## ordered Ga$_{0.6}$Al$_{0.4}$P (#44), on the lattice of Ga3Al2As5
DD-RSH-CAM results
calculated E$_{g}$^dir: 2.275 eV

## ordered Mg$_{0.5}$Cd$_{0.5}$S (#156), -2% uniaxial strain along [1-100]
DFT-PBEsol results
volume per atom: 23.5 Å^3/atom